Simulation summary

With r²SCAN+rVV10, we obtain for adsorption of CO on bare hexagonal La$_2$O$_3$(0001) (molecular adsorption, coverage 0.83 nm⁻²) an adsorption energy (negative if bound) of -0.31 eV. Calculations on an isolated Mo⁰–La⁰ atom pair (head-on impact, CM-frame energies, lowest electronic state obtained) with scalar-relativistic LDA (remark: not checked against measurements) yield a distance of closest approach (at 1000 eV) of 0.709 Å and a distance of closest approach (at 3000 eV) of 0.512 Å. Calculations on a slab model of the tetragonal Hf$_{0.5}$Zr$_{0.5}$O$_2$ (110) surface (P42/nmc, free-standing, 6 cation layers) (-3% equibiaxial strain, adsorbate-free, plane-by-plane Hf/Zr alternation, hkl relative to a 3.6 × 3.6 × 5.2 Å cell) with r²SCAN+rVV10 (remark: not checked against measurements; it may have no barrier to the lower form; only metastable) yield a surface stress along the cell's 4.91 Å edge (positive if tensile) of 5.56 N/m, a surface stress perpendicular to the cell's 4.91 Å edge (positive if tensile) of 6.53 N/m and a magnitude of the shear surface stress along the cell's 4.91 Å edge of 0.04 N/m. Calculations on NO adsorbed on the α-cristobalite SiO$_2$ (101) surface (4.9 single silanols nm⁻²) (molecular adsorption, coverage 0.61 nm⁻²) with r²SCAN+rVV10 (remark: this method missed its lab check) yield an adsorption energy (negative if bound) of -0.21 eV. With r²SCAN ΔSCF on r²SCAN+rVV10 geometries, we obtain for an O atom (bonded to N) of intact adsorbed NO on Ru(0001), with a quarter layer of O in hcp hollows (2×2) (coverage 0.99 per nm²) a core-level O 1s binding energy (from the Fermi level, calibrated to one measured line) of 532.20 eV. With scalar-relativistic r²SCAN, we obtain for an isolated Tl⁰–Bi⁰ atom pair (μ < 0 if Bi is δ−, lowest-energy electronic solution found) a dipole moment (1 Å apart) of -0.08 D, a dipole moment (1.1 Å apart) of 0.52 D, a dipole moment (1.2 Å apart) of 0.37 D, a dipole moment (1.3 Å apart) of 0.07 D, a dipole moment (1.4 Å apart) of -0.22 D and a dipole moment (1.5 Å apart) of -0.48 D. Calculations on a Cl atom (bonded to Ge of the surface) of the adsorbed product of the step MoO2Cl2 → MoO2Cl* + Cl* on unpassivated germanium (100) in the p(2×2) tilted-dimer structure (surface coverage 0.78 nm⁻²) with PBEsol ΔSCF on r²SCAN+rVV10 geometries (remark: its lab check passed, but had no case like this; the product may have lower forms) yield a core-level Cl 2p3/2 binding energy (from the vacuum level of the adsorbate-free surface, calibrated to one measured line) of 202.99 eV. Calculations on solid Ti2(OiPr)6Cl2 (molecular solid, space group P43212, 4 formula units in the primitive cell) with rev-vdW-DF2 yield a density of 1.239 g/cm³, a lattice constant a of 11.420 Å and a lattice constant c of 21.416 Å. Calculations on an isolated Cl⁰–Sn⁰ atom pair (lowest-energy electronic solution found, classical scattering integral over the repulsive part of the pair potential, energy as E$_{CM}$) with scalar-relativistic MP2 (remark: not checked against measurements; less sure, as one determinant describes the pair poorly) yield a momentum-transfer cross section (at 1000 eV) of 1.35 Å². With DFT-r2SCAN, we obtain for an O atom (bonded to 2 In and 1 Ga; 3.32 Å from the defect) at an O vacancy holding one H (charge -1; as H on metal; the missing O was bonded to 3 In and 1 Ga; nearest metals Ga at 1.3 Å, In at 1.7 Å, In at 2.6 Å, In at 2.6 Å and In at 3.7 Å) in amorphous In-Ga oxide (In:Ga = 3:1) (remark: such values missed their lab check; a learned potential made the glass; metals trap two of the electrons, and in HSE06 such forms are almost never as stable as charge +1) a quadrupole coupling C_Q of ¹⁷O of 4.57 MHz and a field-gradient asymmetry η of 0.62. Calculations on the product complex for the gas-phase silylation reaction Co(CH$_2$CHCH$_2$)(CO)$_3$ + Si$_2$H$_6$ → Co(SiH$_3$)(CO)$_3$ + SiH$_3$CH$_2$CHCH$_2$ (spin singlet) with r²SCAN-D4//ωB97X-D3(BJ) (remark: not checked against measurements) yield an enthalpy at 298 K relative to the separated reactants of -59.5 kJ/mol. With r²SCAN+rVV10//rev-vdW-DF2, we obtain for the (100) facet of cubic RhAl (Pm$\bar{3}$m) (outer planes as cut: Al/Rh/Al/Rh at depths of 0.0/1.5/3.0/4.5 Å) (remark: not checked against measurements) a work function of 4.1 eV. Calculations on antiparallel bilayer HfS$_2$ sliding from AbC AcB to AbC BaC stacking (biaxial strain of -4%, stacking sequence read from the bottom up, capital letters denote anions) with optB86b-vdW (remark: not checked against measurements) yield a lattice constant (fixed at the lone layer's with this strain) of 3.468 Å, a change in the electrostatic potential step (vacuum above minus below) of -165.1 mV, a switchable 2D polarization (half the magnitude of the change in the vertical dipole per area) of 0.731 pC/m, a 2D elastic constant C11 of one layer of 106.6 N/m and a 2D elastic constant C12 of one layer of 25.8 N/m. With RPBE on r²SCAN+rVV10 geometries, we obtain for one Pd atom on free-standing monolayer 1H-MoS2 with two S vacancies, one in each face and as close as they can be (remark: the same calculation in r2SCAN+rVV10 missed its lab check) a binding energy (at its deepest site, against the free atom, positive if bound) of 3.05 eV, an energy relative to the free atom (at the transition state for passing through) of 1.11 eV, an energy relative to an adatom on the pristine sheet (at its deepest site) of -1.52 eV and an energy relative to an adatom on the pristine sheet (at the transition state for passing through) of 2.64 eV. With HSE06 on r²SCAN geometries, we obtain for an In atom (neighbours O at 2.10, 2.14, 2.17, 2.21, 2.29 and 2.51 Å; nearest metal Zn at 2.90 Å; 2.34 Å from the defect) at interstitial H (charge +1; as a hydroxyl; nearest metals Zn at 2.3 Å, In at 2.3 Å, Zn at 2.4 Å, Ga at 2.7 Å and Zn at 3.0 Å) in amorphous indium gallium zinc oxide with an atomic ratio of In:Ga:Zn = 2:1:3 (remark: such values missed their lab check, which had only other elements; a learned potential made the glass) a quadrupole coupling C_Q of ¹¹⁵In of -276 MHz and a field-gradient asymmetry η of 0.19. With HSE06 on r²SCAN+rVV10 geometries, we obtain for rock salt GaN with Mg on 16.7% of the cation sites and Ti on 16.7% of the cation sites (stress-free, one quasi-random Ga32Mg8Ti8N48 cell) (remark: this method missed its lab check) a theoretical band gap (counting any defect levels) of 2.6 eV.